DFT results

amorphous InGaZnO4 generated with a cooling rate of 3 K/ps, In atom (bonded to 5 O; to 6 O without the defect; 2.48 Å from the defect) at interstitial H (charge -1; as a hydroxyl; nearest metals Zn at 2.3 Å, Ga at 2.3 Å, In at 2.5 Å, Ga at 2.8 Å and In at 2.8 Å); r2SCAN (remark: not checked against measurements; a learned potential made the glass; it may ionize in a larger cell; metals trap two of the electrons, and in HSE06 such forms are almost never as stable as charge +1; without the cell's charged background, about 0.2 eV higher per unit of positive charge; with the core hole its sign may differ); initial-state In 1s binding-energy shift (relative to its element's mean in the defect-free film) 0.22 eV; initial-state In 1s binding-energy shift (relative to the same atom without the defect) 0.38 eV